DFT results

Q: What does GGA-PBEsol give for TaAuZn2 [Cmmm]?
A: The DOS within ~0.4 eV of EF is 0.370 states/eV per atom, the G_VRH is 54.02 GPa, the Young's modulus (Voigt–Reuss–Hill average) is 145.6 GPa, the Poisson's ratio νH in the Hill approximation is 0.347, the longitudinal acoustic velocity (polycrystalline average) is 4.106 km s⁻¹ and the transverse wave speed cT in a polycrystalline solid is 1.986 km s⁻¹.

Q: What does r2SCAN+SOC give for YbCu2 [P63/mmc]?
A: The DOS within ~0.4 eV of EF is 0.470 states/eV per atom.

Task: estimate the GGA-PBEsol result for Zr5CoSb3 [P63/mcm].
Answer: DOS within ~0.4 eV of EF 0.710 states/eV per atom

Q: What does r2SCAN meta-GGA give for a Ge dopant on a C site (site 2 of 4) in TiNb7Al4C4 [P3m1] (25% Ge)?
A: The DOS within ~0.4 eV of EF is 0.440 states/eV per atom.

Q: What does r2SCAN meta-GGA give for a Bi dopant on a Ge site in Cu2Sb-type MnAlGe [P4/nmm] (1 in 8)?
A: The DOS within ~0.4 eV of EF is 0.367 states/eV per atom, the spin polarization ratio near the Fermi energy is 17.43 %, the cell spin magnetic moment is 20.47 μ_B and the highest spin magnetic moment among all atomic sites is 3.048 μ_B.

Task: estimate the r2SCAN+rVV10 result for a neutral Fe vacancy (site 3 of 3) in Ti4Fe3Pd [P4/mmm] (32-atom cell) (remark: doubtful).
Answer: DOS within ~0.4 eV of EF 0.724 states/eV per atom, spin polarization ratio near the Fermi energy -10.74 %, cell spin magnetic moment 3.348 μ_B and highest spin magnetic moment among all atomic sites 2.066 μ_B

Q: What does r2SCAN meta-GGA give for ScIr2As2 [Fmmm]?
A: The DOS within ~0.4 eV of EF is 0.551 states/eV per atom.

Q: What does MS1 give for Hf substituting for Zr in ZrTiIr [C2/m] (1 in 12)?
A: The DOS within ~0.4 eV of EF is 0.725 states/eV per atom.

Q: What does GGA-PBEsol give for neutral antisite Pt on the Mg sublattice (site 3 of 3) in Mg5MnPt6 [Immm] (24-atom cell)?
A: The DOS within ~0.4 eV of EF is 0.337 states/eV per atom, the spin polarization ratio near the Fermi energy is 9.09 %, the cell spin magnetic moment is 8.815 μ_B and the highest spin magnetic moment among all atomic sites is 3.821 μ_B.

Q: What does mBEEF give for a Hf dopant on a Zr site in Zr2AgS4 [I41/amd] (1 in 8)?
A: The DOS within ~0.4 eV of EF is 0.393 states/eV per atom.

Q: What does r2SCAN meta-GGA give for a neutral Zr vacancy (site 4 of 4) in Zr4NbCN4 [R3m] (30-atom cell)?
A: The DOS within ~0.4 eV of EF is 0.255 states/eV per atom.

Task: estimate the r2SCAN meta-GGA result for a Zr dopant on a Ti site in TiMo2Al8 [Cm] (1 in 5).
Answer: DOS within ~0.4 eV of EF 0.399 states/eV per atom